Calculated properties

* C2H7N3O2 (P-1, no. 2), under biaxial strain of +2.4% in the (010) plane: r2SCAN+D3(BJ) effective mass of electrons 3.27 m₀
* Au2CdGeS4 (Pmn21), +1.6% biaxial strain in the (100) plane: PBEsol effective mass of electrons 0.40 m₀
* MgLa2ZrO6 (R-3), +1% biaxial strain in the (0001) plane: GAM (remark: doubtful) effective mass of electrons 8.66 m₀
* RbGaHf2O6 (P4/mmm), +4.5% biaxial strain in the (110) plane, other dimensions held: PBEsol effective mass of electrons 0.44 m₀
* La4Ti3O12 (R-3, no. 148), under biaxial strain of -1% in the (11-20) plane: r2SCAN effective mass of electrons 1.60 m₀
* HfS3 (P2_1/m, no. 11), under uniaxial strain of -3% in the [100] direction: HSE06+D3 effective mass of electrons 0.60 m₀
* K2NaBi (P6_3/mmc, no. 194): r2SCAN effective mass of electrons 0.09 m₀
* In2Al2SbAs3 (P3m1, no. 156): r2SCAN effective mass of electrons 0.07 m₀
* CH3PbNO (Pnma, no. 62): PBEsol effective mass of electrons 1.19 m₀
* Rb2Ge3Te5 (C2/m): HISS (remark: doubtful) effective mass of electrons 0.26 m₀
* SrAs2O6 (P-31m, no. 162), P = 7.5 GPa: PBEsol effective mass of electrons 0.46 m₀
* LaAgF4 (P4/mmm, no. 123): r2SCAN effective mass of electrons 0.57 m₀